First-principles data

Task: estimate the r²SCAN+rVV10 result for the band of the O-H stretch of weakly hydrogen-bonded OH bonded to Si (the lower in wavenumber of 2 such; one mode per cell) at the reacting site before the step Ge-O-H* + HfCl4 → Ge-O-HfCl3* + HCl (earlier: GeCl4 binds at O-H and loses Cl as HCl, then H2O replaces the grafted group's Cl with OH, releasing HCl (three times)) on hydroxylated α-cristobalite SiO₂(101) (single silanols, 4.9 OH/nm²) (1.6 nm² cell).
Answer: mean internuclear distance r of the bonds taking part in the stretch 0.968 Å, Cartesian IFC between the bonded atoms in the bond direction 47.0 eV/Å² and length of the H···O hydrogen bond 2.29 Å

Q: What does r²SCAN ΔSCF give for the carbon–zirconium complex (C(O)–Zr(Ga)) in monoclinic gallia (charge -1, on the Ga site with 6 O at 1.94 to 2.08 Å and the O site with 4 Ga at 1.87 to 2.08 Å, atom: Zr with 5 O at 2.02 to 2.30 Å and 1 C at 2.10 Å, part of the defect) (remark: such values missed their lab check, which had only other elements)?
A: The Zr 3d XPS chemical shift vs. Zr on the Ga site (q = +1) is -2.12 eV, the initial-state component of the Zr 3d XPS chemical shift, referenced to zirconium substituting for gallium in the +1 charge state is -1.79 eV and the final-state contribution to the Zr 3d core-level shift relative to Zr on the Ga site in charge state +1 is -0.33 eV.

Q: What does PBEsol on r²SCAN geometries give for an extra Pd atom in amorphous TaC (relaxed from the largest voids, mean over sites) (remark: not checked against measurements; a learned potential made the glass; the glass settled further at some sites)?
A: The dissolution energy relative to bulk Pd is -0.80 eV.

Q: What does DFT (r2SCAN) give for a Zn atom (bonded to 4 O; 3.88 Å from the defect) at an O vacancy (charge 0; the missing O was bonded to 1 Ga and 2 Zn; nearest metals Zn at 1.6 Å, Zn at 1.6 Å, Ga at 2.4 Å, Zn at 2.7 Å and Zn at 2.8 Å) in amorphous gallium-zinc oxide (1:5 Ga:Zn) (remark: not checked against measurements; a learned potential made the glass; with the core hole its sign may differ)?
A: The initial-state Zn 1s core-level shift (CLS) from the mean Zn binding energy in the defect-free film is 0.04 eV and the initial-state Zn 1s core-level shift (CLS) from the same atom's binding energy in the pristine structure is -0.03 eV.

Q: What does RPBE//rev-vdW-DF2 give for the dissociation of adsorbed CH₂NH₂ into adsorbed CH₂NH and H on Ni/Si-terminated NiSi(010) (b < a < c setting) (remark: not checked against measurements)?
A: The ΔE_r (each adsorbed species calculated separately) is -0.14 eV.

Task: estimate the HISS result for oxygen vacancy in amorphous indium–tin oxide (In:Sn atomic ratio 9:1) (Fermi level at the conduction band minimum, against ½O2) (remark: a learned potential made the glass; not checked against measurements).
Answer: standard deviation of the defect formation energy across sites (q = +2) 0.68 eV

Task: estimate the hybrid DFT (HSE06) result for the nitrogen–zinc complex (N(O)–Zn(In)) in cubic indium sesquioxide (charge +3, spin 1/2, on the In site with 6 O at a mean 2.19 Å, about C1 symmetry, nucleus: In with 5 O at 2.07 to 2.17 Å, 3.69 Å from the atom with the most spin) (remark: the isotropic part lacks core polarization).
Answer: isotropic hyperfine coupling constant a_iso for ¹¹⁵In -6.39 MHz and ¹¹⁵In dipolar hyperfine coupling T (A∥ = A_iso + 2T) 0.42 MHz

Q: What does LAK on r²SCAN geometries give for an O atom (bonded to 1 In, 1 Ga and 1 Zn; 3.83 Å from the defect) at an O vacancy with one H 3.7 Å away (charge -1; as H on metal; the missing O was bonded to 1 In, 1 Ga and 2 Zn; the metals nearest to the vacant site are Ga at 1.2 Å, Ga at 1.7 Å, Ga at 2.8 Å, Zn at 3.0 Å and In at 3.3 Å) in amorphous InGaZnO4 (cooled at 3 K/ps) (remark: such values missed their lab check; a learned potential made the glass; it may ionize in a larger cell; metals trap two of the electrons, and in HSE06 such forms are almost never as stable as charge +1)?
A: The ¹⁷O quadrupolar coupling constant C_Q is 4.59 MHz.

Q: What does DD-r²SCAN give for the calcium–vacancy complex (Ca(Hf)–V(O)) in monoclinic hafnium dioxide (on the O site with 3 Hf neighbours at a mean 2.08 Å, net spin 0 μB at charge +2 and 1 μB at charge +1, in a metastable form at charge +1) (remark: one charge is never the lowest (negative U))?
A: The E(2+/1+) - E_VBM is 4.30 eV and the E_CBM - E(2+/1+) is 2.28 eV.

Task: estimate the ωB97X-D3(BJ) result for gaseous W(CH3O)4Cl.
Answer: electric dipole magnitude 3.08 D

Q: What does HSE06 on r²SCAN geometries give for an O atom (bonded to 3 In and 1 Ga; 3.01 Å from the defect) at interstitial H (charge -1; as a hydroxyl; nearest metals Ga at 2.4 Å, In at 2.6 Å, In at 2.7 Å, In at 2.7 Å and In at 3.2 Å) in amorphous In-Ga-Zn oxide (In:Ga:Zn = 10:1:1) (remark: such values missed their lab check; a learned potential made the glass; metals trap two of the electrons, and in HSE06 such forms are almost never as stable as charge +1; includes a lasting rearrangement of the glass)?
A: The ¹⁷O quadrupolar coupling constant C_Q is -4.13 MHz.

Q: What does r²SCAN ΔSCF on r²SCAN+rVV10 geometries give for a C atom (in C5H7O2; bonded to 3 H and C; one of 2 alike) of reacted acetylacetone (enol) (split into C5H7O2 (on Zn) and H (on O)) on fluorinated wurtzite ZnO(10-10), with 11.9 F per nm² (coverage 0.75 per nm²) (remark: its lab check passed, but had no case like this; the surface is metastable, as it has a lower form; other products may be lower)?
A: The BE(C 1s) relative to E_vac of the surface prior to adsorption (single-line experimental calibration) is 290.92 eV.

Q: What does DFT (PBEsol) give for TiO₂ (anatase, 16 f.u.) with Ti partially replaced by 1 Sc and 1 Sb (lowest arrangement found, stress-free, space group Pm, the ideal anatase cell's axes a ≤ b, single domain at 0 K and fixed strain) (remark: the same calculation in r2SCAN+rVV10 missed its lab check; the cell is polar, so this may be a frozen ferroelectric's response)?
A: The orientationally averaged static dielectric constant is 56.9, the zero-frequency relative permittivity along a is 84.7, the static relative permittivity along the b axis is 60.2 and the static dielectric constant along c is 25.7.

Q: What does PBEsol on rescaled r²SCAN geometries give for a free-standing 1.08 nm thick (100) film of platinum dialuminide (PtAl₂) in Fm3̄m (7 atomic layers, both faces Al-terminated, 300 K, current along [001]) (remark: not checked against measurements)?
A: The ballistic conductance divided by width (G_b/W) is 10.5 G₀/nm, the ballistic conductance normalised to cross-sectional area is 0.753 ×10¹⁵ S/m², the per-area ballistic conductance ratio (G/A)/(G/A)_bulk is 0.817 and the electrical conductivity normalized to the bulk value for the same constant relaxation time is 0.656.

Task: estimate the RPBE//rev-vdW-DF2 result for bond scission in HCOOH* to give HCO* and OH* on Rh(211) with a pre-existing CH₂CHCH₂ adlayer of density 2.8 nm⁻² (1.07 nm² cell) (remark: the layer rearranges into a higher form than its reference, and a lower one may exist; any barrier to entering the layer is left out).
Answer: energy of the activated complex relative to the reactant in the gas phase 1.16 eV

Task: estimate the harmonic transition-state theory on r²SCAN+rVV10//rev-vdW-DF2 result for the reaction Al(CH3)2Cl* → Al(CH3)2* + Cl* on Al/Rh-terminated RhAl(110) precovered with 11.9 F per nm² (1.01 nm² cell) (remark: the same calculation in rev-vdW-DF2 missed its lab check on clean surfaces' barriers; the surface itself rearranges; the layer rearranges into a higher form than its reference, and a lower one may exist; an adsorbed state may be short-lived; it may split as it lands; the layer has a lower arrangement that the search missed; may include a further rebuilding of the surface; may be too fast, as any rise to the separated fragments isn't counted).
Answer: log10 of the forward rate constant in s⁻¹ at 200 °C 10.0, log10 of the forward rate constant in s⁻¹ at 300 °C 10.8 and log10 of the forward rate constant in s⁻¹ at 400 °C 11.3